Calculated properties

MnAu4Ag [P4/mmm], (101) surface, 6.3 Å film by vdW-DF-C09 (remark: not the ground state; doubtful: it includes the strain energy of another functional's geometry) -> specific surface energy 1.9 J/m2
CrB-type manganese monoboride, (001) surface, slab thickness = 4.4 Å by r2SCAN+rVV10 -> specific surface energy 3.3 J/m2
Mo2AlC [R3m], (11-20) surface, 6.0 Å film by DFT-r2SCAN -> specific surface energy 2.6 J/m2
Ga₂CuAu₄Sr [R3̄m], (101̄0) surface, slab thickness = 6.3 Å by DFT-PBEsol -> specific surface energy 1.0 J/m2